Within HISS, the Sr3YZn4 (110) surface (P4/mmm, tetragonal) (film thickness 5.3 Å) (remark: doubtful) is found to have a density of states within about 0.2 eV of the Fermi level of 0.638 states/eV per atom.
A radium dopant on a lanthanum site in Ba2LaRuO6 (P-1, triclinic) (1 in every 4 substituted) was studied in GGA-PBEsol (remark: not the ground state; doubtful: differences from other cells or methods may come from unequal k-meshes, smearings or other settings), where its largest spin moment on one atom equals 1.512 μB.
Within r²SCAN, CaInN (P4/nmm, tetragonal) is found to have a lattice constant a of 3.653 Å and a lattice constant c of 8.208 Å.
Mn substituting for Ni in Ti4NiCu (P4/mmm) (1 in 4) was studied in r²SCAN, where its substitution energy equals 0.75 eV.